Calculated properties

r²SCAN run on Sc2Ni2In (space group P4/mbm) finished: root-mean-square band velocity at E_F = 3.89 10⁵ m/s
r²SCAN run on (112)-oriented ZrPtGe surface (space group Pnma) finished: surface energy per unit area = 1.8 J m⁻²
RPBE run on ScAgSn2 (space group P4/mmm), compare: mixture finished: volume calculated with the RPBE functional = 22.81 Å^3/atom, formation energy computed using the RPBE functional = -0.308 eV atom⁻¹
Boltzmann equation in r2SCAN run on TiSn2O6 (space group P42/mnm) finished: proportion of κ_L due to wave-like phonon tunnelling at 300 K (Boltzmann equation, r2SCAN) = 2.84 %, r2SCAN Boltzmann-transport lattice thermal conductivity anisotropy (highest/lowest direction) at 300 K = 1.20, 300 K lattice thermal conductivity (LTC) in the lowest-κ direction from r2SCAN Boltzmann transport calculations = 17.64 W m-1 K-1, mean ratio of phonon line width to phonon frequency at 300 K (DFT-BTE, r2SCAN) = 1.43 %, directionally averaged lattice thermal conductivity κ_L at 300 K from the r2SCAN phonon BTE = 18.79 W m-1 K-1, direction-averaged κ_L (r2SCAN, 300 K, 20 nm grains) = 6.33 W m-1 K-1
r²SCAN run on BaLaSb (space group I4/mmm) finished: rigidity modulus = 17 GPa, tensile modulus = 43 GPa
r2SCAN+rVV10 run on (011)-oriented As16S17 surface (space group P1) finished: surface energy per unit area = 0.1 J m⁻²
r2SCAN+U run on Cu2Mn(AsO4)2 (space group P-1) finished: incompressibility = 99 GPa
r2SCAN+rVV10, with independent particles run on Hf2Sb3Te (space group Cm) finished: k_film(193 nm) = 2.64, film refractive index at 193 nm = 1.58
r²SCAN run on Au3In2Ga (space group Cmcm) finished: rigidity modulus = 16 GPa, tensile modulus = 46 GPa
r2SCAN+U run on (10-1)-oriented CaLaCrTiO6 surface (space group Pc) finished: surface energy per unit area = 1.5 J m⁻²
r²SCAN run on Dy6IrSe5 (space group C2/m) finished: phonon-limited resistivity at 300 K along the most conductive direction (r2SCAN) = 107.23 μΩ-cm
r²SCAN run on YRhGa (space group Pnma) finished: formation enthalpy = -0.9 eV atom⁻¹
the Boltzmann equation for a metal (r2SCAN, scaled by Ziman's formula, with PBEsol's spin-orbit correction) run on CsCl-type CaHg (space group Pm-3m) finished: Ziman resistivity ρ_e-ph at T = 77 K (r²SCAN plus SOC correction, if any) = 3.96 μΩ-cm
HSE06 run on Sc2SiS (space group Cmcm) finished: phonon MFP at 50% of cumulative κ_L at 300 K from the HSE06 Boltzmann transport equation = 31.8 nm, four-phonon scattering fraction for heat-carrying phonons at 300 K (BTE, HSE06) = 10.9 %
r²SCAN run on (10-10)-oriented Ti4Al2ON surface (space group P-3m1) finished: electron work function = 3.8 eV
HSE06 run on MgHgSe2 (space group I-42d) finished: calculated E_g (direct) = 1.66 eV
r2SCAN+rVV10 run on CuZr2S4 (space group Fd-3m) finished: volume per atom = 20 Å^3/atom
r²SCAN run on (321)-oriented Nb surface finished: electron work function = 4.1 eV [observed: Nb (Im-3m): work function 3.95 eV (zero-temperature intercept of linear fit in T)]
r²SCAN run on CuCo4InS8 (space group F-43m) finished: rigidity modulus = 55 GPa, tensile modulus = 143 GPa
r²SCAN run on Gd2GaSbO7 (space group Imma) finished: maximum on-site magnetic moment = 6.84 μ_B, J_s = 0.00 T, energetic preference for ferromagnetism over the lowest-lying alternative ordering = -3 meV per magnetic atom
Boltzmann equation in r2SCAN run on Ba3Mo2O9 (space group R-3c) finished: proportion of κ_L due to wave-like phonon tunnelling at 300 K (Boltzmann equation, r2SCAN) = 38.68 %, r2SCAN Boltzmann-transport lattice thermal conductivity anisotropy (highest/lowest direction) at 300 K = 1.28, 300 K lattice thermal conductivity (LTC) in the lowest-κ direction from r2SCAN Boltzmann transport calculations = 1.08 W m-1 K-1, mean ratio of phonon line width to phonon frequency at 300 K (DFT-BTE, r2SCAN) = 6.74 %, directionally averaged lattice thermal conductivity κ_L at 300 K from the r2SCAN phonon BTE = 1.18 W m-1 K-1
HSE06 run on NdGaO3 (space group Pnma) finished: phonon thermal conductivity in the direction of highest conductivity at 300 K from HSE06 Boltzmann transport calculations = 6.89 W m-1 K-1
r2SCAN+rVV10 run on Cs4P2Se9 (space group C2/c) finished: magnetization M = 0.0 Bohr magnetons per atom
r²SCAN run on LuNiSn4 (space group Cmmm) finished: incompressibility = 74 GPa
r²SCAN run on Lu3Th (space group P63/mmc) finished: volumetric mass density = 10.39 g/cm^3, energy above the convex hull of competing phases = 47 meV/atom, atomization energy per atom = 4.69 eV atom⁻¹, density of states at the Fermi energy = 1.12 per eV per atom
r2SCAN+rVV10 run on MgHg2Se2S (space group Cmc21) finished: magnetization M = 0.0 Bohr magnetons per atom
r2SCAN+rVV10 run on (210)-oriented half-Heusler TiPdSn surface finished: surface energy per unit area = 1.9 J m⁻²
anisotropic Eliashberg theory in r2SCAN run on YCuSi2 (space group C2/m), spin-orbit: if heavy finished: anisotropic Eliashberg T_c (r2SCAN, with any spin-orbit correction) = 0.0 K
r²SCAN run on BaNiO3 (space group P63cm) finished: magnetization M = 0.0 Bohr magnetons per atom
r²SCAN run on KGaO2 (space group Ima2) finished: formation enthalpy = -2.0 eV atom⁻¹
MPB, on r2SCAN with the gap of HSE06 run on Ba4Nb2O9 (space group P63/m) finished: shortest wavelength with anomalous dispersion in a waveguide = 633 nm
r²SCAN run on Zr3Rh (space group I-42m), no spin finished: rigidity modulus = 14.4 GPa, tensile modulus = 41.5 GPa